First-principles data

formula; space group; case; functional; electron work function [eV]; experiment
C54-titanium disilicide; -; (100) surface plane, film thickness 3.6 Å; DFT-r2SCAN; 3.95; TiSi2 (Fddd): work function 3.95 eV
orthorhombic Ni₂GeSi; Pmm2, No. 25; (110) surface plane, film thickness 9.1 Å; RPBE; 4.53; -
orthorhombic TiNbGa₂; Pmmm, No. 47; (110) surface plane, film thickness 6.8 Å; PW91; 4.45; -
Li2GaPTe; P4/mmm; (110) surface, 7.6 Å film; r2SCAN+D3(BJ); 4.61; -
BaIn₄; -; (100) slab, approx. thickness 7 Å, Mg instead of the outermost In; DFT-PBEsol; 3.38; -
orthorhombic WMoGeSi₃; Amm2, No. 38; (010) surface plane, film thickness 4.6 Å; DFT-r2SCAN; 4.32; -
orthorhombic NiCu₂; Immm, No. 71; (100) surface plane, film thickness 5.0 Å; DFT-PBE; 4.52; -
TiSnSe₄; -; Sb_{Sn} in a sheet, with 25% antimony; DFT-PBEsol; 5.69; -